Task: estimate the GGA-PBE result for LiAgPdH2 (Cmcm) (remark: doubtful: it relaxed to a cell whose proportions differ from the given one's by over 8%).
Answer: volume 11 Å³/atom